Computed values

- niobium telluride Nb$_3$Te (Pm$\bar{3}$n): r2SCAN relative width of the superconducting gap distribution on the Fermi surface (r2SCAN functional) 35 %, ξ$_0$ (clean limit, r2SCAN) 122 nm, London magnetic penetration depth of the defect-free crystal from r2SCAN 55 nm, twice the first moment of the Eliashberg function α²F(ω) in r2SCAN 261 meV², logarithmic average phonon frequency ω$_{log}$ in r2SCAN 18.8 meV